{"formula": "Ti2Mo2Ru", "sg": "I4/mmm", "xc": "LDA", "remark": "doubtful: it includes the strain energy of another functional's geometry", "formation enthalpy [eV per atom]": -0.42}
{"formula": "TlCdRhBr6", "sg": "P312", "xc": "SCAN", "remark": "doubtful: it includes the strain energy of another functional's geometry", "formation enthalpy [eV per atom]": -0.90}
{"formula": "As2SSe2", "sg": "R-3m", "xc": "r2SCAN+D3(BJ)", "formation enthalpy [eV per atom]": -0.12}
{"formula": "Sb2Se3", "sg": "P21/m", "xc": "r²SCAN", "formation enthalpy [eV per atom]": -0.24, "experiment": "Sb2Se3 (orthorhombic, Pnma): formation enthalpy -127 kJ/mol"}
{"formula": "Ti2ZnGe", "sg": "P4/mmm", "xc": "PET-MAD-S 1.6 (machine-learned potential)", "formation enthalpy [eV per atom]": -0.47}
{"formula": "Co3CuAl4", "sg": "P4/mmm", "xc": "GGA-PBEsol", "formation enthalpy [eV per atom]": -0.53}
{"formula": "Al3GaTe4", "sg": "Pm-3m", "xc": "r²SCAN", "formation enthalpy [eV per atom]": -0.23}
{"formula": "AgCuHgSnS4", "sg": "I-4", "xc": "WC", "formation enthalpy [eV per atom]": -0.32}
{"formula": "InGa3P2As2", "sg": "R3m", "xc": "PET-OMat-S (machine-learned potential)", "formation enthalpy [eV per atom]": -0.30}
{"formula": "YTi2N3", "sg": "P-3m1", "xc": "r²SCAN", "formation enthalpy [eV per atom]": -1.85}
{"formula": "LaScC", "sg": "Pmmn", "xc": "r²SCAN", "formation enthalpy [eV per atom]": -0.45}
{"formula": "CaAu4Sb2", "sg": "R-3m", "xc": "LDA", "remark": "doubtful: it includes the strain energy of another functional's geometry", "formation enthalpy [eV per atom]": -0.29}
{"formula": "SrGe2Se3", "sg": "P-3m1", "xc": "SCAN", "formation enthalpy [eV per atom]": -0.81}
{"formula": "Ba3Hf2ZrO9", "sg": "P-3m1", "xc": "HSE06", "formation enthalpy [eV per atom]": -3.45}
{"formula": "VTi2SiC4", "sg": "P3m1", "xc": "MACE-MPA-0 (machine-learned potential)", "formation enthalpy [eV per atom]": -0.10}
{"formula": "In2Al2PSbAs2", "sg": "Pm", "xc": "r2SCAN+SOC", "formation enthalpy [eV per atom]": -0.42}
{"formula": "SnZrS2Te2", "sg": "Cm", "xc": "optB88-vdW", "remark": "doubtful: it includes the strain energy of another functional's geometry", "formation enthalpy [eV per atom]": -0.78}
{"formula": "Y6C3Se2S", "sg": "C2/m", "xc": "HSE06", "formation enthalpy [eV per atom]": -1.42}
{"formula": "TaMoN", "sg": "P4/nmm", "xc": "TPSS", "formation enthalpy [eV per atom]": -0.81}
{"formula": "Fe3MgSn2", "sg": "P6/mmm", "xc": "r²SCAN", "remark": "doubtful", "formation enthalpy [eV per atom]": 0.14}
{"formula": "SnIn2GeN4", "sg": "I-42m", "xc": "HSE06", "formation enthalpy [eV per atom]": 0.28}
{"formula": "Al5Sb3As2", "sg": "Cm", "xc": "revTPSS", "remark": "doubtful: it includes the strain energy of another functional's geometry", "formation enthalpy [eV per atom]": -0.21}
{"formula": "LuInSe2", "sg": "R3m", "xc": "rVV10", "formation enthalpy [eV per atom]": -1.24}
{"formula": "Ni2AuIn", "sg": "P4/mmm", "xc": "RPA@r2SCAN", "formation enthalpy [eV per atom]": -0.11}
{"formula": "Sc2Pd3Pt", "sg": "R-3m", "xc": "GGA-PBEsol", "formation enthalpy [eV per atom]": -0.77}
{"formula": "Ti4NbV3Si4", "sg": "I-42m", "xc": "BEEF-vdW", "formation enthalpy [eV per atom]": -0.62}
{"formula": "HfZrSnS6", "sg": "Cm", "xc": "mBEEF", "remark": "doubtful: it includes the strain energy of another functional's geometry", "formation enthalpy [eV per atom]": -1.25}
{"formula": "NbW2Si6", "sg": "C222", "xc": "r²SCAN", "formation enthalpy [eV per atom]": -0.34}
{"formula": "CdHg4S2Se3", "sg": "Imm2", "xc": "AM05", "remark": "doubtful: it includes the strain energy of another functional's geometry", "formation enthalpy [eV per atom]": -0.26}
{"formula": "MgCu2SiS2Se2", "sg": "C2", "xc": "r2SCAN+D3(BJ)", "remark": "doubtful: it includes the strain energy of another functional's geometry", "formation enthalpy [eV per atom]": -0.76}
{"formula": "SrSnBr6", "sg": "Fm-3m", "xc": "r²SCAN", "formation enthalpy [eV per atom]": -1.34}
{"formula": "HfNF", "sg": "R-3m", "xc": "r2SCAN+rVV10+SOC", "formation enthalpy [eV per atom]": -2.85}